DFT results

With HSE06 ΔSCF on r²SCAN+rVV10 geometries, we obtain for a surface Hf atom (bonded to 5 O, and to O of the adsorbate; 1.7 Å below the adsorbate-free surface's top heavy atom) beside reacted acetic acid (split into C2H3O2 (on Hf) and H (on O)) on bare amorphous HfO2 substrate (coverage 0.84 per nm²) (remark: its lab check passed, but had no case like this; one small patch, and a learned potential made the glass; its calibration, in a metal, may not carry over; other products may be lower; less sure for a transition metal in a compound) a Hf 4f7/2 BE (vs. E_vac of the adsorbate-free surface, one-point calibration to experiment) of 22.04 eV.

Calculations on a Hf atom (in Cl3Hf; bonded to 3 Cl, and to 3 Ta of the surface) of the adsorbed product of the step HfCl4 → HfCl3* + Cl* on uncovered (110) face of tantalum (coverage 0.81 per nm²) with RPBE ΔSCF on r²SCAN+rVV10 geometries (remark: its lab check passed, but had no case like this; its calibration, in a metal, may not carry over; the product may have lower forms; less sure for a transition metal in a compound) yield a Hf 4f7/2 core-level binding energy (CLBE, Fermi-level reference, aligned to one measured peak) of 15.01 eV.